Calculated properties

Within PBEsol, Al-substituting Si at the [001] symmetric tilt Σ5 (310) grain boundary in CsCl-type NiAl (1 solute atom per 0.78 nm²) (remark: not checked against measurements) is found to have an impurity segregation energy at the most favourable site with respect to a substitutional lattice site in bulk NiAl (negative = exothermic) of -0.23 eV.